Compound, Case, Functional, Remark, Soft-mode frequency along the a axis [cm⁻¹], Soft-mode frequency ωs in the b direction [cm⁻¹], Frequency of the soft mode polarized along c [cm⁻¹], Soft-mode fraction of the ionic dielectric constant along a, Soft-mode share of the b-axis lattice permittivity, Relative contribution of the soft mode to the lattice dielectric constant along c
rutile-based superlattice of TiO2 and SiO2 layered parallel to the (101) plane, "(m, n) = (1, 3) cation planes, stress σ = 0, SG P21, ideal rutile basis", r²SCAN+rVV10, "this method missed its lab check; functionals disagree on how polar it is; the cell is polar, so this may be a frozen ferroelectric's response; undoped rutile TiO2 comes out much too soft", 81, 34, 81, 0.80, 0.97, 0.36